r2SCAN meta-GGA predicts that Hf0.5Zr0.5O2 in the tetragonal P42/nmc structure with Yb replacing 18.8% of the cations, charge-balanced by vacancies on 4.69% of the O sites (σ = 0, single SQS configuration, Hf13Zr13Yb6O61) (remark: not checked against measurements; the tetragonal cell is distorted, and is tetragonal only on average; nearer to cubic than to tetragonal) has a direction-averaged optical permittivity of 4.70.
CCSD(T)//ωB97X-D3(BJ) predicts that the gas-phase dissociative electron attachment e⁻ + SiCpMe → SiCp + CH3⁻ (remark: not checked against measurements) has a 0 K thermochemical threshold energy of 2.90 eV.